Computed values

formula, case, theory, remark, reaction threshold energy from thermochemistry at 0 K [eV]
gas-phase reaction e + MoF2Cl3 → MoFCl3 + F⁺ + 2e, -, ωB97M-V//ωB97X-D3(BJ), not checked against measurements, 20.84
gas-phase OH⁺ formation via e⁻ + HfO(OH)2 → HfO(OH) + OH⁺ + 2e⁻, -, B2GP-PLYP-D3(BJ)//ωB97X-D3(BJ), not checked against measurements, 18.06
gas-phase dissociative electron attachment e⁻ + RuCp(SiH3)(CO)2 → RuCp(CO)2⁻ + SiH3, -, PBE0-D3(BJ)//ωB97X-D3(BJ), not checked against measurements, 1.28
gas-phase dissociative ionization e⁻ + HfI(NMe2)3 → HfI(NMe2)2 + NMe2⁺ + 2 e⁻, -, B2GP-PLYP-D3(BJ)//ωB97X-D3(BJ), "not checked against measurements; a ground state's spin is unsure; the ion is taken intact, though it has a lower isomer", 13.20
the gas-phase dissociative electron attachment e⁻ + MgCpBr → MgCp⁻ + Br, -, r2SCAN-D4//ωB97X-D3(BJ), not checked against measurements, 3.53
the gas-phase dissociative ionization e⁻ + SiF(OH) → SiF⁺ + OH + 2 e⁻, -, ωB97M-V//ωB97X-D3(BJ), not checked against measurements, 12.72
the gas-phase dissociative ionization e⁻ + Me-amd → CH3NC(CH3)NCH2⁺ + H + 2 e⁻, "parent molecule: the neutral radical of the N,N'-dimethylacetamidinato ligand", r2SCAN-D4//ωB97X-D3(BJ), not checked against measurements, 9.94
gas-phase ion-pair formation e⁻ + AlH2(SMe) → AlH(SMe)⁺ + H⁻ + e⁻, -, r2SCAN-D4//ωB97X-D3(BJ), not checked against measurements, 9.76
gas-phase negative ion formation via e⁻ + CrCl4 → CrCl3 + Cl⁻, -, r2SCAN-D4//ωB97X-D3(BJ), not checked against measurements, -0.59
the gas-phase dissociative electron attachment e⁻ + Mo(CO)5(CNMe) → Mo(CO)4(CNMe)⁻ + CO, CNMe: methyl isocyanide, r2SCAN-D4//ωB97X-D3(BJ), not checked against measurements, 0.07
the gas-phase ion-pair formation e⁻ + SiOI2 → SiI2⁺ + O⁻ + e⁻, -, B2GP-PLYP-D3(BJ)//ωB97X-D3(BJ), not checked against measurements, 12.73
the gas-phase ion-pair formation e⁻ + RuI(CO) → RuI⁻ + CO⁺ + e⁻, -, r2SCAN-D4//ωB97X-D3(BJ), not checked against measurements; a ground state's spin is unsure, 14.42